First-principles data

formula  space group  theory  result
rhombohedral Zn2Ag15Sr2  R-3m, rhombohedral  DFT-r2SCAN  distance between nearest zinc atoms 2.64 angstrom; distance between nearest silver atoms 2.77 angstrom; shortest Sr–Ag bond length 3.38 angstrom
monoclinic NiPO4  P21/c, monoclinic  r2SCAN+U  maximum sphere-projected spin moment 2.00 Bohr magnetons; relative energy of the lowest-lying non-altermagnetic spin structure (lowest altermagnet taken as zero) -7.2 meV per magnetic atom
Fr(NH3)2NH2  C2221  r2SCAN+rVV10  E_form -0.37 eV atom⁻¹
tetragonal Al3SrSi  I4mm, tetragonal  DFT-r2SCAN  elastic constant C11 83.4 GPa; elastic constant C12 41.5 GPa; elastic constant C13 50.1 GPa; elastic constant C33 111 GPa; elastic constant C44 53.7 GPa; elastic constant C66 32.9 GPa